DFT (r2SCAN) predicts that a N_O center in beta-gallium oxide (on the O site with 3 Ga neighbours at a mean 1.87 Å, net spin 1 μB at charge 0 and 0 μB at charge -1, in a metastable form at charge -1) (remark: the host also self-traps holes; such barriers missed their lab check, and real ones can be far lower) has a Marcus capture barrier (hole capture at charge -1) of 0.32 eV.
r2SCAN+rVV10 gives AlMe2Cl adsorbed on a free monolayer of MoS2 (coverage 0.72 per nm², intact) a deformation energy of the surface of 0.01 eV, a deformation energy of the adsorbate of 0.15 eV, an interaction energy of the deformed adsorbate and surface of -0.73 eV and a nonlocal dispersion term of the adsorption energy of -0.35 eV.
transition-state theory on r2SCAN+rVV10 (no better than guessing on published processes) predicts that the initial uptake of (cyclopentadienyl)tris(dimethylamido)hafnium after the inhibitor bis(dimethylamino)dimethylsilane (100 Pa; a layer with a one-molecule gap in each cell wherever it stays) on bare Cu(111) vs. a-SiO₂ (4.1 OH/nm²) (precursor at 10 Pa) (remark: this method missed its lab check on sticking probabilities; first steps on ideal surfaces, not a film's selectivity; one patch of a glass that a learned potential made; the slab has a lower form; this approach missed its lab check on selectivity; uptake on Cu(111) may be too high; uptake on SiO2 may be too high) has a log10 of the uptake rate on Cu(111) over that on SiO2 (150 °C) of 0.1, a log10 of the uptake rate on Cu(111) over that on SiO2 (250 °C) of 0.7 and a log10 of the uptake rate on Cu(111) over that on SiO2 (350 °C) of 1.0.
r2SCAN+rVV10 predicts that a surface Rh atom (bonded to 9 Rh, and to Cl and W of the adsorbate; 0.1 Å above the adsorbate-free surface's top heavy atom; one of 2 alike) beside reacted WCl6 (split into Cl5W (on Rh) and Cl (on Rh)) on bare Rh(111) slab (coverage 1.01 per nm²) (remark: other products may be lower) has a shortest bond length Rh-Rh of 2.67 Å, a longest bond length Rh-Rh of 2.76 Å, a bond length Rh-Cl (to the adsorbate) of 2.39 Å and a bond length Rh-W (to the adsorbate) of 2.70 Å.
HSE06 on r2SCAN+rVV10 geometries predicts that perovskite YAlO3 (stress-free, space group Pnma) (remark: not checked against measurements) has a calculated band gap of 7.38 eV.
rev-vdW-DF2 gives the reaction NH3* + Cl* → NH2* + HCl* on Si-terminated NiSi2(111) (remark: not checked against measurements) a reaction energy (each species adsorbed separately) of 1.11 eV.
PBEsol on HSE06 geometries gives Au on Si's site in beta-Si3N4 (space group P63/m) (charge 0, spin 1/2, about C1 symmetry, nucleus: Au with 4 N at 1.95 to 2.14 Å, part of the defect, 2.14 Å from the atom with the most spin) (remark: transition-metal guests' couplings missed their lab check; the ground state is unsure; the orbital term is left out, and may be large) an isotropic ¹⁹⁷Au hyperfine coupling a of -57.8 MHz and an axial ¹⁹⁷Au hyperfine coupling b (A∥ = a + 2b) of 14.7 MHz.
RPBE on rescaled r2SCAN geometries predicts that interstitial S in TiSi2 (space group Fddd) (most stable site, S takes a site of Si and pushes that atom out, S next to 5 Ti and 4 Si, host Si displaced off the lattice sites, S taken from S2 gas) (remark: not checked against measurements) has a solution energy (without zero-point energy) of 2.02 eV and a solution energy (with zero-point energy from r2SCAN) of 2.05 eV.
DFT (r2SCAN) predicts that an O atom (bonded to 1 In, 1 Ga and 1 Zn at 1.86 to 2.09 Å) in amorphous InGaZnO4 of low density (4.75 g/cm³) (defect-free, quenched sample 8) (remark: such values missed their lab check; a learned potential made the glass) has a quadrupole coupling C_Q of ¹⁷O of 5.12 MHz and a field-gradient asymmetry η of 0.53.
scalar-relativistic MP2 gives an isolated pair of neutral Ne and Mg atoms (lowest electronic state found, relative to the separate atoms) (remark: not checked against measurements) an interaction energy (1.4 Å apart) of 5.015 eV, an interaction energy (1.5 Å apart) of 3.378 eV, an interaction energy (1.6 Å apart) of 2.372 eV, an interaction energy (1.8 Å apart) of 1.323 eV, an interaction energy (2 Å apart) of 0.831 eV and an interaction energy (2.2 Å apart) of 0.548 eV.
HSE06-D3(BJ)//r2SCAN+rVV10 gives the reaction Zn (adatom) + In (top layer) → Zn (top layer) + In (adatom) (incorporation of an adatom) on clean InN(112̄0) surface (1.40 nm² cell) (remark: not checked against measurements) an incorporation energy (negative if favourable) of -0.41 eV.
PBE0-D3(BJ) predicts that the gas-phase reaction Co(guan)2 → Co(guan) + guan (guan: N,N'-diisopropyl-2-dimethylamidoguanidinato) (remark: not checked against measurements; a ground state's spin is unsure) has a bond dissociation enthalpy at 298 K of 407.3 kJ/mol and a reaction entropy at 298 K and 1 bar of 222 J/(mol K).
r2SCAN on HSE06 geometries gives a Nᵢ center in wurtzite aluminum nitride (space group P6₃mc, no. 186) (charge +2, spin 1/2, about C1 symmetry, nucleus: N with 4 Al at 1.82 to 1.91 Å, 3.64 Å from the atom with the most spin) a quadrupole coupling eQVzz/h of ¹⁴N of -0.45 MHz and a net spin on the atom (in its Voronoi cell) of 0.030 electrons.
hybrid DFT (HSE06) predicts that interstitial H in 4H-SiC (space group P63mc) (4H polytype, charge 0, spin 1/2, about C3v symmetry) (remark: this charge is never the stable one) has a net spin on all the C atoms of 0.35 electrons, a net spin on all the H atoms of 0.48 electrons and a net spin on all the Si atoms of 0.17 electrons.
CCSD(T)//PBE0-D3(BJ) predicts that the gas-phase reaction Al(CH3CH(CH2)CH3)2I → AlH(CH3CH(CH2)CH3)I + CH3C(CH2)CH3 (remark: the same calculation in ωB97M-V missed its lab check on main-group barriers) has an activation enthalpy at 298 K (one step) of 112.0 kJ/mol.
r2SCAN+rVV10 gives the reaction B(C2H5)2* → BC2H5* + H* + C2H4(g) (β-hydride elimination; the group's β H atom goes to a surface Si atom that is two bonds from its site) at the two atoms of one dimer (Si-B(C2H5)2 and Si-H) on otherwise clean Si(001)-2×1 (2.36 nm² cell) a zero-point correction to the reaction energy (to the separated products) of -0.23 eV.
r2SCAN+rVV10 gives cluster of 6 Au atoms on Ag(111) (lowest heaped or upright form) a shortest Au-Au distance within the cluster of 2.67 Å, a shortest distance to a surface Ag atom of 2.68 Å, a net Bader charge on the cluster of -0.97 e, a net Hirshfeld spin moment on the cluster of 0.0 μB and an adhesion energy against the free cluster frozen in this shape (positive if bound) of 8.54 eV.
optB88-vdW//rev-vdW-DF2 gives SiO adsorbed on tetragonal MoSi₂(110) with mixed Mo/Si termination (remark: the same calculation in rev-vdW-DF2 missed its lab check) an adsorption energy (negative if bound) of -2.33 eV and a formation energy (against H2O(g), SiH4(g) and H2(g)) of -1.11 eV.
transition-state theory on r2SCAN+rVV10 gives the reaction [C2H2N3]* + Mo(CO)6 → [C2H2N3]Mo(CO)5* + CO at a full inhibitor layer of 1,2,4-triazole (bound by triazole + OH* → C2H2N3* + H2O; 3.4 per nm²), less one molecule per cell, on OH-terminated amorphous SiO₂ (4.1 OH nm⁻²) (1.45 nm² cell, gas at 10 Pa) (remark: not checked against measurements; one patch of a glass that a learned potential made; the slab has a lower form; with estimated vibrations) a Arrhenius activation energy of desorption of the gaseous product (250 °C) of 0.23 eV, a log10 of the prefactor of desorption of the gaseous product in s⁻¹ (250 °C) of 13.5 and a log10 of the rate constant of desorption of the gaseous product in s⁻¹ (250 °C) of 11.3.
DFT (r2SCAN) predicts that As-site-doped GaAs (F-43m) with 3.4×10²⁰ Si atoms per cm³ (1.56% of that sublattice) (periodic array of neutral dopants, at the undoped r2SCAN lattice, no spin-orbit coupling) (remark: not checked against measurements) has a Fermi level below the valence band edge (undoped host with as many holes in jellium) of 0.143 eV.
ωB97M-V//ωB97X-D3(BJ) gives gaseous SbPhCl2 (name: dichloro(phenyl)antimony) a change in the cation's energy on relaxing from the neutral's geometry of -0.43 eV and a change in the anion's energy on relaxing from the neutral's geometry of -1.36 eV.
DFT (r2SCAN) predicts that tantalum nitride (space group P6̄m2, no. 187) (WC-type structure, in biaxial tension in (0001), equal strains in the plane, free along its normal) has a strain energy (at 12% biaxial strain) of 614.5 meV/atom and a strain energy (at 14% biaxial strain) of 798.1 meV/atom.
HSE06//r2SCAN+rVV10 gives the removal of one surface atom as TiBr4(g) on HBr-treated TiO₂ anatase (101) (bare before treatment, 7.8 HBr/nm² adsorbed) (1.16 nm² cell) (remark: not checked against measurements; a rebuilt layer, which a real surface needn't reach; an upper bound) a removal energy (at the easiest site found, with any ligands taken from the surface) of 1.91 eV.
PBEsol (partly with r2SCAN force constants) + T-matrix and Boltzmann transport gives Ca on Hf's site in monoclinic HfO2 (space group P21/c) (charge -2, no free-carrier scattering, averaged over directions) (remark: the same calculation in r2SCAN missed its lab check on dopants that give free carriers; the defect's scattering is probably a little low; the host's anharmonic force constants fit less well than usual) a threshold defect concentration (lowering the lattice thermal conductivity at 300 K by 10%) of 7.9e+19 cm⁻³.
rev-vdW-DF2 predicts that cyclo[C(CH(CH₂)₂)CHCC(CH₃)(O)CHCH]/Ru(101̄5) adsorption system (remark: this method missed its lab check) has a formation energy (against CH4(g), H2O(g) and H2(g)) of 7.73 eV.
r2SCAN + Boltzmann transport with a constant mean free path predicts that HfPtAl (space group P6̄2m, no. 189) (r2SCAN structure) (remark: this method missed its lab check; so anisotropic that a polycrystal's value can lie far from the mean) has an ordinary weak-field Hall coefficient at 295 K (negative if electron-like) (field along a) of 5.13 ×10⁻¹⁰ m³/C, an ordinary weak-field Hall coefficient at 295 K (negative if electron-like) (field along c) of 4.33 ×10⁻¹⁰ m³/C and an ordinary weak-field Hall coefficient at 295 K (negative if electron-like) (averaged over directions) of 4.86 ×10⁻¹⁰ m³/C.
transition-state theory on rev-vdW-DF2//r2SCAN+rVV10 predicts that the reaction [C4H9S]* + Zr(NMe2)4 → NMe2* + [C4H9S]Zr(NMe2)3 (Zr(NMe2)4 = tetrakis(dimethylamido)zirconium) at a full inhibitor layer of butanethiol (bound by BuSH → C4H9S* + ½ H2; 5.6 per nm²), less one molecule per cell, on clean (100) surface of TiN (1.78 nm² cell, gas at 10 Pa) (remark: not checked against measurements; a higher saddle may lie on the way; from a constrained structure, not a true saddle; the reference layer relaxed to a lower form; with estimated vibrations) has a log10 of the reaction probability per collision (250 °C) of -40.4.
r2SCAN+SOC gives TiPdGe (space group Pnma, no. 62) (r2SCAN structure, axes b < a < c) (remark: its Fermi surface is small, so slight doping could change this greatly) a mean Fermi velocity of 2.13 ×10⁵ m/s.
harmonic transition-state theory on RPBE//rev-vdW-DF2 predicts that CH₃CH₂CHCH₂* dissociation to CH₃CHCHCH₂* + H* at the (110) surface of molybdenum has a log10 of the forward rate constant in s⁻¹ (200 °C) of 10.3, a log10 of the forward rate constant in s⁻¹ (300 °C) of 10.9, a log10 of the forward rate constant in s⁻¹ (400 °C) of 11.4, a log10 of the backward rate constant in s⁻¹ (300 °C, per site at unit coverages) of 6.9 and a log10 of the reaction probability per collision from the gas (300 °C) of -1.3.
r2SCAN-D4//ωB97X-D3(BJ) gives the gas-phase ion-pair formation e⁻ + C6F14 → n-C4F9⁺ + C2F5⁻ + e⁻ (parent molecule: perfluorohexane) (remark: not checked against measurements) a thermochemical threshold energy at 0 K of 10.64 eV.
PBE0-D3(BJ)//ωB97X-D3(BJ) gives the gas-phase dissociative electron attachment e⁻ + Rh(MeCp)(C2H4) → Rh(MeCp)⁻ + C2H4 (remark: not checked against measurements) a thermochemical threshold energy at 0 K of 1.34 eV.
r2SCAN with HSE06 band edges gives Sr on Zr's site in ZrO2 (space group Pca21) (in the growth that favours it most, with chemical potentials relative to the elements of -5.67 eV for Sr and -8.99 eV for Zr) (remark: not checked against measurements) a formation energy with Fermi level at valence band top (charge 0) of 4.28 eV, a formation energy with Fermi level at valence band top (charge -2) of 6.33 eV and a formation energy with Fermi level in mid gap of 0.83 eV.